La₂BaSe₃ (#164) was studied in optB86b-vdW, where its heat of formation equals -2.06 eV atom⁻¹.
MgGe₂ (#166) was studied in DFT (LDA), where its heat of formation equals -0.07 eV atom⁻¹.
BeNaAs (#194) was studied in DFT (LDA), where its heat of formation equals -0.40 eV atom⁻¹.
Within DFT (PBEsol), double perovskite strontium aluminum tantalate is found to have a heat of formation of -3.17 eV atom⁻¹.
Within DFT (r2SCAN), Sn₃GaAu₄Mg₄ (#215) is found to have a heat of formation of -0.46 eV atom⁻¹.
Cu4TiTe2S2 (Fmm2) was studied in DFT (PBEsol), where its heat of formation equals -0.42 eV atom⁻¹.
Within PET-OMAD-S+D3(BJ) (machine-learned potential), SbAsS₃ (#31) is found to have a heat of formation of -0.32 eV atom⁻¹.
Be₄RbAs₃ (#123) was studied in DFT (r2SCAN), where its heat of formation equals -0.36 eV atom⁻¹.
Within r2SCAN+D3(BJ), Zr₃S₂Se₄ (#156) is found to have a heat of formation of -1.68 eV atom⁻¹.
Within revTPSS, ordered In₀.₂₅Ga₀.₇₅P₀.₅As₀.₅ (#156) (remark: doubtful: it includes the strain energy of another functional's geometry) is found to have a heat of formation of -0.25 eV atom⁻¹.
CuAuZn₂ (#123) was studied in OFR2 (remark: doubtful: it includes the strain energy of another functional's geometry), where its heat of formation equals -0.14 eV atom⁻¹.
Within MACE-MPA-0 (machine-learned potential), Ruddlesden–Popper Ta₂SrK₂O₇ is found to have a heat of formation of -2.90 eV atom⁻¹.
Within rSCAN, ordered Zr₀.₅Ti₀.₅O (#150) (remark: doubtful: it includes the strain energy of another functional's geometry) is found to have a heat of formation of -2.88 eV atom⁻¹.
Within GAM, RbNa2CuO2 (I4/mmm) (remark: doubtful: it relaxed to a cell whose proportions differ from the given one's by over 8%) is found to have a heat of formation of -0.90 eV atom⁻¹.
NbTi₂GeSi₅ (#5) was studied in r2SCAN+SOC, where its heat of formation equals -0.49 eV atom⁻¹.
Within DFT (LDA), GaAgAu₂ (#166) is found to have a heat of formation of -0.07 eV atom⁻¹.